Computed values

* Rb6Se5Te (No. 157): PBEsol+D3(BJ) (remark: doubtful: it includes the strain energy of another functional's geometry) mixing energy relative to RbSe and RbTe in the P-62m structure 4.773 meV atom⁻¹